First-principles data

At the AM05 level, LiZnSbO4 (I-4) shows a lowest optical phonon frequency at Γ (imaginary shown as negative) of 138.5 cm-1. At the GGA-PBEsol level, Ba2SrNa (Pmmm) shows a lowest optical phonon frequency at Γ (imaginary shown as negative) of 21.99 cm-1, an electron-phonon coupling constant λ of 0.280 and an electron mean free path (EMFP) at 300 K of 6.698 nm.